Calculated properties

LAK with a full core hole on r2SCAN geometries gives an O atom (neighbours Ga at 1.79 Å (which has 3 O), In at 2.14 Å (5 O), In at 2.25 Å (6 O); 1.99 Å from the defect) at an O vacancy (charge +2; the missing O was bonded to 1 In and 2 Ga; nearest metals Ga at 2.2 Å, In at 2.5 Å, Ga at 2.7 Å, Ga at 3.2 Å and In at 3.7 Å) in amorphous InGaZnO4 cooled from the melt at 3 K/ps (remark: such values missed their lab check; a learned potential made the glass; includes a lasting rearrangement of the glass) an O K-edge absorption onset shift relative to the same atom without the defect of -0.21 eV and an O K-edge XAS spectral centroid relative to that of the same atom in the absence of the defect of -0.56 eV.
r2SCAN with a full core hole gives the O atom (of those within 4 Å) whose 1s level changes most at an O vacancy (charge 0) in amorphous In-Ga-Zn oxide (In:Ga:Zn = 2:1:1) (remark: such values missed their lab check; a learned potential made the glass; some sites may ionize in a larger cell; some sites include a lasting rearrangement of the glass) an O K-edge onset shift relative to the same atom without the defect, averaged over 16 sites of -0.30 eV, a shift of the O K-edge absorption threshold with respect to the same atom in the absence of the defect, minimum across 16 sites of -1.14 eV, a change in onset energy of an atom's O K-edge absorption on introducing the defect, highest of 16 sites of 0.25 eV, a 1σ dispersion of the change in onset position of the oxygen K absorption edge over 16 sites of 0.32 eV, a shift in the O K-edge absorption threshold from that of the same atom with no defect, average of the 3 sites with bonds to 2 indium and 1 gallium atoms of -0.36 eV and a shift in the O K-edge absorption threshold from that of the same atom with no defect, average of the 4 sites with bonds to 2 indium and 1 zinc atoms of -0.64 eV.
r2SCAN with a full core hole gives an O atom (neighbours Zn at 1.90 Å (which has 4 O), Zn at 1.91 Å (4 O), In at 2.00 Å (4 O); 3.73 Å from the defect) at an O vacancy (charge +2; the missing O was bonded to 1 Ga and 2 Zn; nearest metals Ga at 1.8 Å, Zn at 2.6 Å, Zn at 3.0 Å, Zn at 3.3 Å and Zn at 3.5 Å) in amorphous multicomponent oxide with In, Ga and Zn cations in a mole ratio of 1:3:6 (remark: such values missed their lab check; a learned potential made the glass; includes a lasting rearrangement of the glass) an O K-edge absorption onset shift relative to the same atom without the defect of -0.93 eV and an O K-edge XAS spectral centroid relative to that of the same atom in the absence of the defect of 0.30 eV.
r2SCAN with a full core hole predicts that an O atom (neighbours Ga at 1.85 Å (which has 4 O), Zn at 1.90 Å (4 O), Ga at 2.09 Å (5 O); 3.48 Å from the defect) at an O vacancy (charge +2; the missing O was bonded to 3 Ga; nearest metals Ga at 1.7 Å, Ga at 1.9 Å, Zn at 3.1 Å, Zn at 3.3 Å and Ga at 3.4 Å) in amorphous multicomponent oxide with In, Ga and Zn cations in a mole ratio of 1:3:2 (remark: such values missed their lab check; a learned potential made the glass; includes a lasting rearrangement of the glass) has an O K-edge absorption onset shift relative to the same atom without the defect of -0.64 eV and an O K-edge XAS spectral centroid relative to that of the same atom in the absence of the defect of 0.27 eV.
r2SCAN with half a core hole gives an O atom (of a hydroxyl; neighbours In at 2.14 Å (which has 4 O), In at 2.25 Å (6 O), In at 2.40 Å (6 O); H at 0.990 Å; 0.99 Å from the defect) at interstitial H (charge +1; as a hydroxyl; nearest metals In at 2.6 Å, In at 2.7 Å, In at 2.8 Å, Ga at 2.8 Å and In at 3.0 Å) in amorphous multicomponent oxide with In, Ga and Zn cations in a mole ratio of 3:1:1 (remark: such values missed their lab check; a learned potential made the glass) an O K-edge absorption onset shift relative to the same atom without the defect of 2.04 eV and an O K-edge XAS spectral centroid relative to that of the same atom in the absence of the defect of 1.46 eV.
r2SCAN with a full core hole gives an O atom (neighbours Zn at 1.93 Å (which has 4 O), Zn at 1.97 Å (3 O), In at 2.18 Å (5 O), In at 2.34 Å (5 O); 2.77 Å from the defect) at an O vacancy (charge 0; the missing O was bonded to 2 In and 1 Zn; nearest metals Zn at 1.7 Å, In at 1.7 Å, In at 2.1 Å, In at 3.2 Å and In at 3.4 Å) in amorphous In-Zn oxide (In:Zn = 1:1) (remark: such values missed their lab check; a learned potential made the glass) an O K-edge absorption onset shift relative to the same atom without the defect of -0.22 eV and an O K-edge XAS spectral centroid relative to that of the same atom in the absence of the defect of -0.06 eV.
r2SCAN with a full core hole predicts that an O atom (of a hydroxyl; neighbours Zn at 1.96 Å (which has 4 O), Zn at 2.10 Å (5 O), Zn at 2.13 Å (4 O); H at 0.981 Å; 0.98 Å from the defect) at interstitial H (charge +1; as a hydroxyl; nearest metals Zn at 2.5 Å, Zn at 2.5 Å, Zn at 2.6 Å, Zn at 2.6 Å and Zn at 2.6 Å) in amorphous In-Zn oxide (In:Zn = 1:3) (remark: such values missed their lab check; a learned potential made the glass; includes a lasting rearrangement of the glass) has an O K-edge absorption onset shift relative to the same atom without the defect of 1.94 eV and an O K-edge XAS spectral centroid relative to that of the same atom in the absence of the defect of 0.94 eV.
r2SCAN with a full core hole gives an O atom (of a hydroxyl; neighbours Zn at 1.92 Å (which has 4 O), Zn at 2.01 Å (4 O), In at 2.45 Å (6 O); H at 0.988 Å; 0.99 Å from the defect) at interstitial H (charge +1; as a hydroxyl; nearest metals Zn at 2.3 Å, Zn at 2.5 Å, Ga at 2.5 Å, In at 2.9 Å and Ga at 3.0 Å) in amorphous In-Ga-Zn oxide (In:Ga:Zn = 1:1:2) (remark: such values missed their lab check; a learned potential made the glass) an O K-edge absorption onset shift relative to the same atom without the defect of 2.09 eV and an O K-edge XAS spectral centroid relative to that of the same atom in the absence of the defect of 0.75 eV.